With r2SCAN+rVV10, we obtain for a free-standing (-201) film of 6 cation layers cut from β (C2/m) Ga2O3 (indexed on a 12.2 × 3.0 × 5.8 Å cell, 2×1 cell, with 2 × (O replaced by NH) on each face per 45 Å² cell) (remark: not checked against measurements) a cation layer 1 effective coordination number (layers numbered from the surface, mean of top and bottom) of 4.6, a cation layer 2 effective coordination number (layers numbered from the surface, mean of top and bottom) of 4.8 and a cation layer 3 effective coordination number (layers numbered from the surface, mean of top and bottom) of 4.9.

With r2SCAN+rVV10, we obtain for a free-standing (112) film of 8 cation layers cut from tetragonal (P42/nmc) ZrO2 (indexed on a 3.6 × 3.6 × 5.2 Å cell, at -1.5% biaxial strain, bare) (remark: not checked against measurements) a cation layer 1 effective coordination number (layers numbered from the surface, mean of top and bottom) of 5.3, a cation layer 2 effective coordination number (layers numbered from the surface, mean of top and bottom) of 6.2, a cation layer 3 effective coordination number (layers numbered from the surface, mean of top and bottom) of 7.1 and a cation layer 4 effective coordination number (layers numbered from the surface, mean of top and bottom) of 6.6.